Calculations on an O atom (bonded to 2 In and 1 Zn; 3.81 Å from the defect) at interstitial H (charge +1; as a hydroxyl; nearest metals Ga at 2.4 Å, In at 2.5 Å, In at 2.7 Å, In at 2.9 Å and In at 3.0 Å) in non-crystalline InGaZnO4 with r2SCAN meta-GGA (remark: such values missed their lab check; a learned potential made the glass) yield a quadrupole coupling C_Q of ¹⁷O of 5.04 MHz and a field-gradient asymmetry η of 0.32.